DFT results

PW6B95-D3(BJ)//ωB97X-D3(BJ) predicts that the gas-phase oxidative addition IrCp(CO) + CH3OH → IrH(CH3O)Cp(CO) (remark: the same calculation in ωB97M-V missed its lab check on transition metals' reaction enthalpies; strong spin-orbit coupling is left out) has a 298 K reaction enthalpy of -128.7 kJ/mol.
PBE0-D3(BJ) gives the gas-phase reaction Ru2Cl4(CO)6 → Ru2Cl4(CO)5 + CO (remark: the same calculation in ωB97M-V missed its lab check) a ΔH_298K of reaction of 57.6 kJ/mol and a ΔS at 298 K and 1 bar of 153 J/(mol K).
ωB97M-V//PBE0-D3(BJ) gives the gas-phase reaction AlMe2(OtBu) → AlMe2(OH) + Me2C=CH2 (remark: not checked against measurements) a ΔH_298K for the reaction of 58.7 kJ/mol, a reaction Gibbs energy, ΔrG, at T = 298 K and p = 1 bar of 5 kJ/mol, a reaction Gibbs energy, ΔrG, at T = 500 K and p = 1 bar of -33 kJ/mol and a reaction Gibbs energy, ΔrG, at T = 700 K and p = 1 bar of -72 kJ/mol.
ωB97M(2)//PBE0-D3(BJ) gives the gas-phase reaction SiMe(OMe)3 + H2O → Si(OH)(OMe)3 + CH4 a ΔH_298K for the reaction of -111.1 kJ/mol.